- LiSbSe2 in Cm, (010) surface, 5.6 Å film: DFT (PBE) (remark: doubtful: it includes the strain energy of another functional's geometry) surface energy 0.11 J/m²
- WZ aluminum arsenide, neutral vacant As site, supercell size: 48 atoms: PBE0 (remark: doubtful) computed widest gap near the Fermi level 1.325 eV [observed: undoped AlAs (phase not stated): band gap 2.24 eV (4 K)]
- PtSeTe in Cm, Br substituting for Se (site 2 of 3), 1 in 9: DFT-LDA density of states within about 0.4 eV of the Fermi level 0.392 states/eV per atom
- RbSbO3 in No. 221: DFT (PBEsol) lattice constant a 4.038 Å, density 6.436 g/cm³, mean distance to the nearest neighbour 2.186 Å, mean distance from Rb to its 12 nearest neighbours 2.855 Å
- Li2VAlO4, thin (100)-oriented layer, film thickness ~10 Å, plane indexed on the ordered lattice, Co replacing the outermost V atoms: HSE03 computed band gap 0.38 eV
- Al5PAs4 in No. 82, neutral antisite As on the Al sublattice (next to 3 As and 1 P), 30-site supercell, all Δμ = 0 relative to the elemental phases: r2SCAN meta-GGA (remark: doubtful: it includes the strain energy of another functional's geometry) defect formation energy 2.79 eV
- MoSi in No. 198: r2SCAN meta-GGA lattice constant a 4.860 Å
- LiGdSe2 in No. 166, Zr substitutional on Gd, 1 in every 7 substituted: PET-OMat-S (machine-learned potential) substitution energy 1.44 eV